First-principles data

Within r2SCAN+rVV10, ordered Sn0.5Ge0.5S2 [I-4] is found to have a shear modulus μ of 13 GPa and a Young's modulus of 32 GPa.
Mn5Co6Al intermetallic [Cmmm] was studied in r²SCAN, where its shear modulus μ equals 126 GPa and its Young's modulus equals 313 GPa.
thulium iron boride (TmFe2B2) [I4/mmm] was studied in r²SCAN, where its shear modulus μ equals 101 GPa and its Young's modulus equals 257 GPa.
Within r2SCAN+rVV10, indium tantalum sulfide (InTaS2) [P-6m2] is found to have a shear modulus μ of 34 GPa and a Young's modulus of 86 GPa.
Within PBEsol, hafnium telluride (Hf2Te) [C2/m] is found to have a shear modulus μ of 44 GPa and a Young's modulus of 112 GPa.
Within r²SCAN, TaPd6Ag [P4/mmm] is found to have a shear modulus μ of 64 GPa and a Young's modulus of 172 GPa.
Within r²SCAN, calcium selenide (Ca4Se3) [R-3m] is found to have a shear modulus μ of 25 GPa and a Young's modulus of 61 GPa.
Within r²SCAN, Zr2RhAu3 intermetallic [P4mm] is found to have a shear modulus μ of 38 GPa and a Young's modulus of 106 GPa.
Within r2SCAN+rVV10, triclinic WO3 [P-1] is found to have a shear modulus μ of 43 GPa and a Young's modulus of 99 GPa.
Ag5Au2Al intermetallic [Pbam] was studied in r²SCAN, where its shear modulus μ equals 28 GPa and its Young's modulus equals 77 GPa.
Ca2LaSnN [P4/mmm] was studied in r2SCAN+rVV10, where its shear modulus μ equals 54 GPa and its Young's modulus equals 128 GPa.
Within r²SCAN, hafnium aluminum carbide (Hf4Al3C6) [P6_3/mmc] is found to have a shear modulus μ of 178 GPa and a Young's modulus of 420 GPa.